Q: What does RPBE//r2SCAN+rVV10 give for an inhibitor layer of FC6H4NH2 (bound by FC6H4NH2 → C6H5NF* + ½ H2) on clean copper (111) surface (1.48 nm² supercell) (remark: r2SCAN+rVV10 missed its lab check on layers' densities and losses)?
A: The differential reaction energy per molecule between coverages of 4 and 4.7 nm⁻² is 2.28 eV.

Task: estimate the rev-vdW-DF2//r2SCAN+rVV10 result for an inhibitor layer of CF3COOH (bound by CF3COOH → C2OF3* + O* + ½ H2) on clean molybdenum (110) surface (1.54 nm² supercell) (remark: r2SCAN+rVV10 missed its lab check on layers' densities and losses; the first product reacted further).
Answer: differential reaction energy per molecule between coverages of 0 and 0.7 nm⁻² -4.08 eV, differential reaction energy per molecule between coverages of 0.7 and 1.3 nm⁻² -4.12 eV, differential reaction energy per molecule between coverages of 1.3 and 2 nm⁻² -3.81 eV, differential reaction energy per molecule between coverages of 2 and 2.6 nm⁻² -3.20 eV, differential reaction energy per molecule between coverages of 2.6 and 3.3 nm⁻² -3.31 eV and differential reaction energy per molecule between coverages of 3.3 and 3.9 nm⁻² -2.40 eV